Computed values

Calculations on the (010) surface of vanadium molybdenum boride (VMo2B4) (Immm, #71) with r2SCAN yield a surface energy of 3.12 J/m2.
With DD-r2SCANH with spin-orbit coupling, we obtain for ordered Mg0.5Cd0.5As2 (F222, #22) a calculated band gap of 1.56 eV.